Calculated properties

We ran ωB97X-D3(BJ) on the gas-phase reaction MoH2Cp2 + SiF(OSiH3)3 → MoHCp2F + SiH(OSiH3)3 (second reactant: a molecular model of a fluoride; surface modeled: silica) and found that its ΔS‡ (298 K, 1 bar, singlet path, vs. separated reactants) is -210.9 J/(mol K) and its ZPE(TS) − ΣZPE(isolated reactants) for the singlet path is 5.4 kJ/mol.

We ran ωB97X-D3(BJ) on the gas-phase reaction Si(CH3)2(N(CH3)2)2 + cyclo[OSiH2OSiH2OSiH2] → Si(CH3)2(N(CH3)2)(OSiH2OSiH2OSiH2N(CH3)2) (second reactant: a molecular model of a siloxane ring of three Si; surface modeled: silica) and found that its ΔS‡ (298 K, 1 bar, singlet path, vs. separated reactants) is -245.6 J/(mol K) and its ZPE(TS) − ΣZPE(isolated reactants) for the singlet path is 17.1 kJ/mol.

When the gas-phase oxidative addition Ir(EtCp) + HI → IrH(EtCp)I is calculated with ωB97X-D3(BJ), the entropy of activation at 298 K and 1 bar relative to the separated reactants on the triplet path is -134.9 J/(mol K) and the ΔZPE‡ relative to separated reactants (triplet path) is 2.1 kJ/mol.

We ran ωB97X-D3(BJ) on the gas-phase reaction Si(OCH3)3(CH2CH2CH3) + cyclo[OSiH2OSiH2] → Si(OCH3)2(CH2CH2CH3)(OSiH2OSiH2OCH3) (second reactant: a molecular model of a siloxane ring of two Si; surface modeled: silica) and found that its ΔS‡ (298 K, 1 bar, singlet path, vs. separated reactants) is -207.3 J/(mol K) and its ZPE(TS) − ΣZPE(isolated reactants) for the singlet path is 9.4 kJ/mol.

When the gas-phase oxygen transfer Ru(chd)(CO)2 + N2O → RuO(chd)(CO)2 + N2 (chd: 1,3-cyclohexadiene) is calculated with ωB97X-D3(BJ), the ΔS‡ (298 K, 1 bar, singlet path, vs. separated reactants) is -140.3 J/(mol K) and the ZPE(TS) − ΣZPE(isolated reactants) for the singlet path is -7.1 kJ/mol.

We ran ωB97X-D3(BJ) on gas-phase ligand exchange between ZrCl4 and SiH2I2 to form ZrCl3I and SiH2ClI and found that its ΔS‡ (298 K, 1 bar, singlet path, vs. separated reactants) is -167.5 J/(mol K) and its ZPE(TS) − ΣZPE(isolated reactants) for the singlet path is 2.9 kJ/mol.

When the gas-phase insertion SiH2Cl2 + SiF2 → SiH2ClSiClF2 is calculated with ωB97X-D3(BJ), the ΔS‡ (298 K, 1 bar, singlet path, vs. separated reactants) is -166.5 J/(mol K) and the ZPE(TS) − ΣZPE(isolated reactants) for the singlet path is 3.3 kJ/mol.

When the gas-phase reaction HfI4 + N2H4 → Hf(NH2NH)I3 + HI is calculated with ωB97X-D3(BJ), the ΔS‡ (298 K, 1 bar, singlet path, vs. separated reactants) is -152.0 J/(mol K) and the ZPE(TS) − ΣZPE(isolated reactants) for the singlet path is -11.5 kJ/mol.

When gas-phase ligand exchange between TiF4 and Zn(C2H5)2 to form Ti(C2H5)F3 and Zn(C2H5)F is calculated with ωB97X-D3(BJ), the ΔS‡ (298 K, 1 bar, singlet path, vs. separated reactants) is -174.3 J/(mol K) and the ZPE(TS) − ΣZPE(isolated reactants) for the singlet path is 3.6 kJ/mol.

When the gas-phase reaction MoOCl4 + N2H4 → MoO(NH2NH)Cl3 + HCl is calculated with ωB97X-D3(BJ), the ΔS‡ (298 K, 1 bar, singlet path, vs. separated reactants) is -178.4 J/(mol K) and the ZPE(TS) − ΣZPE(isolated reactants) for the singlet path is -5.3 kJ/mol.

We ran ωB97X-D3(BJ) on the bimolecular gas-phase abstraction step OH + IrH(CO)4 → H2O + Ir(CO)4 and found that its ΔS‡ (298 K, 1 bar, doublet path, vs. separated reactants) is -111.9 J/(mol K) and its zero-point energy correction to the activation enthalpy from separated reactants (doublet pathway) is 2.8 kJ/mol.

When Rh(acac) + SiH2Cl2 → Rh(SiH2Cl)(acac)Cl (oxidative addition, gas phase) (acac: acetylacetonate) is calculated with ωB97X-D3(BJ) (remark: a ground state's spin is unsure), the entropy of activation at 298 K and 1 bar relative to the separated reactants on the triplet path is -172.5 J/(mol K) and the ΔZPE‡ relative to separated reactants (triplet path) is 1.8 kJ/mol.

We ran ωB97X-D3(BJ) on the gas-phase reaction HfCpCl3 + Si(OH)(OSiH3)3 → Hf(OSi(OSiH3)3)CpCl2 + HCl (second reactant: a molecular model of a lone silanol; surface modeled: silica) and found that its ΔS‡ (298 K, 1 bar, singlet path, vs. separated reactants) is -234.8 J/(mol K) and its ZPE(TS) − ΣZPE(isolated reactants) for the singlet path is -5.9 kJ/mol.

When the gas-phase addition MoO2(acac)2 + NH3 → MoO(acac)2(NH2)(OH) (acac: acetylacetonate) is calculated with ωB97X-D3(BJ), the ΔS‡ (298 K, 1 bar, singlet path, vs. separated reactants) is -161.9 J/(mol K) and the ZPE(TS) − ΣZPE(isolated reactants) for the singlet path is -0.8 kJ/mol.

We ran ωB97X-D3(BJ) on the gas-phase protolysis SiF4 + N2H4 → SiF3NHNH2 + HF and found that its ΔS‡ (298 K, 1 bar, singlet path, vs. separated reactants) is -147.9 J/(mol K) and its ZPE(TS) − ΣZPE(isolated reactants) for the singlet path is -4.4 kJ/mol.

When the gas-phase reaction SiH2Cl2 + (CH3)2NNH2 → SiHCl2NHN(CH3)2 + H2 is calculated with ωB97X-D3(BJ), the ΔS‡ (298 K, 1 bar, singlet path, vs. separated reactants) is -178.9 J/(mol K) and the ZPE(TS) − ΣZPE(isolated reactants) for the singlet path is -7.3 kJ/mol.